1. 4H-carborundum [No. 186], pair made of a chlorine-for-carbon substitution and a vanadium-for-silicon substitution, 4H polytype, charge state -1, point group Cs: RPBE at r²SCAN's lattice mean distance from Cl to 2 Si neighbours (for the defect's Cl) 2.262 Å